DFT results

monoclinic ZrO2, defect pair of C incorporated on the O sublattice and Ti incorporated on the Zr sublattice, charge +1, spin 1/2, on the O site with 3 Zr at a mean 2.09 Å, about C1 symmetry, nucleus: Zr with 6 O at 2.04 to 2.28 Å and 1 C at 2.69 Å, 2.69 Å from the atom with the most spin
functional: DFT-HSE06
remark: hardly checked against measurements for such a metal; this charge is never the stable one; the isotropic part is numerically unsure by about 3 MHz; the isotropic part lacks core polarization
smallest-magnitude principal value of the ⁹¹Zr hyperfine tensor: -5.88 MHz
⁹¹Zr hyperfine interaction tensor eigenvalue of second-largest magnitude: -6.23 MHz
⁹¹Zr hyperfine interaction tensor eigenvalue of greatest magnitude: -12.5 MHz

ZrSiO4 in I41/amd, no. 141, defect pair of F incorporated on the O sublattice and N incorporated on the O sublattice, charge +1, spin 1/2, about Cs symmetry, nucleus: Zr with 6 O at 2.07 to 2.25 Å, 1 N at 2.22 Å and 1 F at 2.61 Å, 2.22 Å from the atom with the most spin
functional: DFT-HSE06
remark: the isotropic part is numerically unsure by about 3 MHz; the isotropic part lacks core polarization
smallest-magnitude principal value of the ⁹¹Zr hyperfine tensor: 12.6 MHz
⁹¹Zr hyperfine interaction tensor eigenvalue of second-largest magnitude: 14.1 MHz
⁹¹Zr hyperfine interaction tensor eigenvalue of greatest magnitude: 16.5 MHz

ordered Hf0.5Zr0.5O2 in Pc, no. 7, defect pair of La incorporated on the Zr sublattice and Sr incorporated on the Hf sublattice, polar orthorhombic phase, Hf and Zr in alternate (001) planes, charge 0, spin 1/2, about C1 symmetry, nucleus: Zr with 8 O at 2.03 to 2.59 Å, 2.2 Å from the atom with the most spin
functional: DFT-HSE06
remark: the defect's images may have set the spin's place; the isotropic part is numerically unsure by about 3 MHz; the isotropic part lacks core polarization
smallest-magnitude principal value of the ⁹¹Zr hyperfine tensor: 11.4 MHz
⁹¹Zr hyperfine interaction tensor eigenvalue of second-largest magnitude: 12.5 MHz
⁹¹Zr hyperfine interaction tensor eigenvalue of greatest magnitude: 14.2 MHz